crystal  symmetry  system  method  remark  result
rhombohedral Mg3Au3GaSb  R3m  fixed Ag3Au3GaSb cell  GGA-PBE  -  density of states within about 0.2 eV of the Fermi level 0.309 states/eV per atom
rhombohedral Zn2SeTe  R3m  -  GGA-PBE  -  elastic constant C33 93.34 GPa; elastic constant C44 21.27 GPa; Poisson's ratio (Hill average) 0.286; longitudinal speed of sound in a polycrystal 3.913 km/s; transverse speed of sound in a polycrystal 2.142 km/s; elastic Debye temperature 238.5 K
monoclinic InGaSe2Te  Cm  -  rev-vdW-DF2  -  calculated band gap 0.0 eV
monoclinic YScTa2O8  P2  -  PBEsol0  -  calculated smallest direct gap 6.524 eV
orthorhombic AgCuIn  Imma  -  GGA-PBEsol  doubtful  lattice constant c 7.352 Å
NiAs-type MoN  -  (11-20) in-plane biaxial strain of -2.25%  DFT-LDA  -  density of states within about 0.2 eV of the Fermi level 0.455 states/eV per atom; mean Fermi velocity 6.983 10⁵ m/s
wurtzite InSb  -  +2.4% strain along the [1-100] axis, no transverse cell relaxation  GGA-PBE  -  mean distance to the nearest neighbour 2.892 Å; shortest distance from Sb to its first shell of neighbours 2.892 Å; longest distance from Sb to its first shell of neighbours 2.907 Å
CdTiPAs  R3m  +2% biaxial strain in the (0001) plane  PET-MAD-S 1.6 (machine-learned potential)  without LO-TO splitting  top optical phonon 422 cm-1
trigonal Cu2Al3  P-3m1  -  r2SCAN meta-GGA  -  calculated band gap 0.0 eV
tetragonal Sr2HfTiO6  P4/mmm  P = 10 GPa  GGA-PBE  -  lattice constant a 5.605 Å; lattice constant c 3.995 Å; density 6.583 g/cm³; mean distance to the nearest neighbour 2.122 Å; shortest distance from Hf to its first shell of neighbours 1.998 Å; longest distance from Hf to its first shell of neighbours 2.039 Å
monoclinic Sn2Si4C5Ge  Cm  -  GGA-PBEsol  -  energy of formation 0.3 eV/atom
tetragonal ScInN2  P4/mmm  -  PET-OMat-S (machine-learned potential)  without LO-TO splitting  top optical phonon 499 cm-1